DFT results

1. Ga-doped wurtzite AlN with Ga on 16.7% of cation sites, stress-free, one Al40Ga8N48 SQS, homogeneous ferroelectric reversal along the path through the layered-hexagonal nonpolar reference: LDA half of the polarisation reversal 2P_s along the c-axis 136.8 μC/cm²
2. Mg-doped wurtzite ZnO with Mg on 33.3% of cation sites, biaxially strained (0%) (0001) film, single Zn32Mg16O48 SQS, coherent polarization reversal through the layered hexagonal phase: GGA-PBEsol half of the polarisation reversal 2P_s along the c-axis 82.5 μC/cm²
3. wurtzite AlN with Gd on 33.3% of the cation sites, (0001) film at -1% biaxial strain, one quasi-random Al32Gd16N48 cell, uniform polarization reversal through the layered hexagonal structure: LDA half of the polarisation reversal 2P_s along the c-axis 114.6 μC/cm²
4. Sc-doped wurtzite GaN with Sc on 8.33% of cation sites, biaxially strained (+1%) (0001) film, single Ga44Sc4N48 SQS, coherent polarization reversal through the layered hexagonal phase: r2SCAN+rVV10 half of the polarisation reversal 2P_s along the c-axis 126.3 μC/cm², average anion displacement relative to the cations 1.224 Å, Z* of an anion averaged over its travel -3.01 e